Simulation summary

Compound	System	Theory	Result
beta-gallia	O-site C paired with O-site C (C_{O}–C_{O}), q = -2, 3-fold coordinated O site, host O–Ga bond lengths 1.84–1.94 Å	r²SCAN	Bader charge of Ga (mean over 4 atoms 2.3 Å from the defect's centre) 1.65 e; Bader charge of Ga (mean over 2 atoms 2.4 Å from the defect's centre) 1.74 e; Bader charge of O (mean over 4 atoms 2.8 Å from the defect's centre) -1.32 e; Bader charge of O (mean over 4 atoms 3.4 Å from the defect's centre) -1.31 e
wurtzite gallium(III) nitride	H interstitial defect paired with N-site O (Hᵢ–O_{N}), defect charge of 0	r²SCAN	Bader charge of Ga (mean over 2 atoms 1.6 Å from the defect's centre) 1.63 e; Bader charge of Ga (mean over 2 atoms 2.7 Å from the defect's centre) 1.67 e; Bader charge of N (mean over 4 atoms 2.7 Å from the defect's centre) -1.60 e; Bader charge of Ga (one atom 2.8 Å from the defect's centre) 1.62 e; Bader charge of Ga (one atom 2.9 Å from the defect's centre) 1.64 e; Bader charge of N (one atom 3.3 Å from the defect's centre) -1.61 e